Simulation summary

| Crystal | System | Theory | Remark | Initial-state O 1s binding energy relative to the average for oxygen in the defect-free film [eV] | Initial-state O 1s core-level binding energy shift relative to the same atom in the defect-free structure [eV] |
|---|---|---|---|---|---|
| a-InGaO (In:Ga = 2:1) | O atom (bonded to 2 In and 1 Ga; 3.10 Å from the defect) at an O vacancy holding one H (charge +1; as H on metal; the missing O was bonded to 1 In and 2 Ga; nearest metals Ga at 1.8 Å, Ga at 2.0 Å, In at 2.6 Å, In at 3.3 Å and In at 3.3 Å) | r2SCAN | not checked against measurements; a learned potential made the glass; without the cell's charged background, about 0.2 eV higher per unit of positive charge; with the core hole its sign may differ | 0.34 | 0.14 |